## Ag<sub>8</sub>Br<sub>2</sub>SI<sub>5</sub> in #156, long dopant–dopant distance
DFT (PBEsol) results
remark: doubtful
interaction energy of the pair (negative for attraction): -0.086 eV

## MoW<sub>2</sub>N<sub>3</sub> in #155, neutral V<sub>W</sub>, 24-atom supercell, elemental reference states
DFT (PBEsol) results
defect formation energy: -1.72 eV

## TiTaWN<sub>3</sub> in #156, neutral V<sub>Ti</sub>, 24 atoms per supercell
DFT (PBEsol) results
remark: doubtful: the average over energy may be far from the value at the Fermi level itself, and can even change the other way
density of states within about 0.4 eV of the Fermi level: 0.335 states/eV per atom

## Ti<sub>6</sub>CN<sub>5</sub> in #2
DFT (PBEsol) results
density of states within about 0.4 eV of the Fermi level: 0.379 states/eV per atom